Within DFT-PBE, Ga$_{\mathrm{Zn}}$ (site 5 of 5) in ordered ZnS$_{0.8}$Se$_{0.2}$ (#8) (sublattice concentration 1/15) is found to have a lattice constant a of 6.773 Å, a lattice constant b of 3.909 Å, a lattice constant c of 16.18 Å, a mean distance from the doped site to its 4 nearest neighbours of 2.524 Å and a change in volume per atom of 1.672 %.
Within rev-vdW-DF2, I substituting for Te in NbWS3Te (P3m1) (under +0.8% of biaxial strain in the (0001) plane (on the ordered crystal's own axes), 1 in 4) is found to have a lattice constant a of 3.338 Å, a lattice constant c of 12.47 Å, a mean distance from the doped site to its 3 nearest neighbours of 2.747 Å and a change in volume per atom of -0.407 %.
F$_{\mathrm{S}}$ in WMoO$_2$S$_2$ (#187) (sublattice concentration 1/8) was studied in PBE+D3(BJ), where its lattice constant a equals 2.952 Å, its lattice constant c equals 11.11 Å, its mean distance from the doped site to its 3 nearest neighbours equals 2.229 Å and its change in volume per atom equals -2.516 %.
ordered CdS$_{0.5}$Se$_{0.5}$ (#160) was studied in DFT-PBE, where its lattice constant a equals 4.287 Å, its lattice constant c equals 21.04 Å, its density equals 4.996 g/cm³, its mean distance to the nearest neighbour equals 2.598 Å and its shortest distance between two atoms equals 2.568 Å.
Sb$_{\mathrm{Te}}$ (next to 6 Pb) in EuPb$_3$Te$_4$ (#221) (6.25% Sb doping) was studied in DFT-PBE, where its lattice constant a equals 6.565 Å, its mean distance from the doped site to its 6 nearest neighbours equals 3.188 Å and its change in volume per atom equals -0.433 %.
InAl$_2$As$_3$ (#156) was studied in DFT-PBEsol, where its lattice constant a equals 4.099 Å, its lattice constant c equals 20.25 Å, its density equals 4.434 g/cm³, its mean distance to the nearest neighbour equals 2.487 Å and its mean distance from As to its 4 nearest neighbours equals 2.519 Å.
Pb$_{\mathrm{Sn}}$ in A15 V$_3$Sn (25% Pb doping) was studied in DFT-PBE, where its lattice constant a equals 4.979 Å, its mean distance from the doped site to its 12 nearest neighbours equals 2.823 Å and its change in volume per atom equals 0.992 %.
Al$_{\mathrm{Ga}}$ in ScInGa$_2$O$_6$ (#164) (sublattice concentration 1/6) was studied in DFT-PBEsol, where its lattice constant a equals 3.300 Å, its lattice constant c equals 11.85 Å, its mean distance from the doped site to its 5 nearest neighbours equals 1.868 Å and its change in volume per atom equals -0.978 %.